Computed values

According to r2SCAN, tetragonal BaMg<sub>2</sub>F<sub>6</sub> in P4/mmm has a formation energy from the elements of -3.9 eV atom⁻¹. According to r2SCAN+U+rVV10, tetragonal Cs<sub>3</sub>NiCl<sub>5</sub> in I4/mcm has a formation energy from the elements of -1.8 eV atom⁻¹. According to r2SCAN, orthorhombic Na<sub>2</sub>CdPb in Cmcm has a formation energy from the elements of -0.2 eV atom⁻¹. At the r2SCAN level, LuSbO4 in Cmc21 shows a formation energy from the elements of -2.5 eV atom⁻¹.